Calculated properties

Within rVV10, a neutral tungsten vacancy (V_W) (site 2 of 2) in NbW₃Se₈ (niobium tungsten selenide) (P-6m2) (relative to the pure elements, supercell of 36 atoms) is found to have an E_f of 4.18 eV. Within GGA-PBE, TiSnO₄ (titanium tin oxide) (P2₁/c) is found to have an average distance between Sn and its 6 nearest neighbours of 2.111 Å and an average distance between Ti and its 6 nearest neighbours of 2.004 Å. AlIn2Ga3P6 (Cm) was studied in GGA-PBE, where its electron effective mass equals 0.14 m_e. A film, in (100) orientation, of Cu₃In₂AlO₆ (copper indium aluminum oxide) (approximately 14 Å thick, indexed in the ordered unit cell, with Se on the outermost O sites) was studied in GGA-PBE (remark: doubtful: the gap is so narrow that the bands may be crossed or inverted), where its theoretical smallest direct gap equals 0.108 eV.